Calculated properties

## potassium lithium lead oxide (K2Li2PbO4) in No. 12
DFT (r2SCAN) results
conduction-band density-of-states effective mass: 0.50 mₑ
NC (300 K): 8.9e+18 cm⁻³
energy offset of the second conduction band from the first: 3.88 eV
hole effective mass mh*: 4.3 mₑ
density-of-states mass md* for holes: 8.6 mₑ
Nv at 300 K: 6.4e+20 cm⁻³

## MgF2·2H2O in C2/m
r2SCAN+rVV10 results
Vzz at the F nucleus: -2.08 ×10²¹ V/m²
asymmetry parameter η of the F EFG tensor: 0.83

## ordered Ba0.05Sr0.95 in No. 123
DFT (r2SCAN) results
volume per atom: 58 Å3/atom

## Al2S3SeZn in No. 1
DFT (r2SCAN) results
inverse volume compressibility: 49.8 GPa

## Ba-Ag-In compound BaAg3In3 in No. 59
DFT (r2SCAN) results
average Bader volume per Ba atom: 27.6 Å³
average Bader volume per Ag atom: 23.8 Å³
average Bader volume per In atom: 24.6 Å³

## Mg-Al compound Mg13Al14 in No. 229
DFT (r2SCAN) results
Al 3p electron count per atom (filled states): 2.6
occupied Al 3p band centre relative to EF: -3.49 eV

## potassium platinum arsenide (K4PtAs2) in No. 166
hybrid DFT (HSE06) results
calculated smallest direct gap: 0.95 eV

## Na3VO4·3H2O in R3
hybrid DFT (HSE06) results
calculated energy gap: 5.7 eV

## Pd-Au-Al compound PdAu6Al in No. 38
DFT (r2SCAN) results
stiffness coefficient c11: 165 GPa
stiffness coefficient c12: 154 GPa
stiffness coefficient c13: 146 GPa
stiffness coefficient c22: 186 GPa
stiffness coefficient c23: 119 GPa
stiffness coefficient c33: 181 GPa

## KMnSb in P4/nmm
r2SCAN+rVV10 shifted to the HSE06 gap results
RI at 589 nm (polarization ⊥ c): 3.72
refractive index n in the crystallographic c direction at λ = 589 nm: 3.13

## Co-Ir compound Co5Ir3 in No. 15
DFT (r2SCAN) results
average Bader charge of Co: 0.31 e
average Bader charge of Ir: -0.52 e

## ordered Ba0.5Sr0.5O in No. 123
DFT (r2SCAN) results
conduction-band density-of-states effective mass: 0.90 mₑ
NC (300 K): 2.2e+19 cm⁻³
energy offset of the second conduction band from the first: 0.00 eV
hole effective mass mh*: 0.98 mₑ
density-of-states mass md* for holes: 3.5 mₑ
Nv at 300 K: 1.6e+20 cm⁻³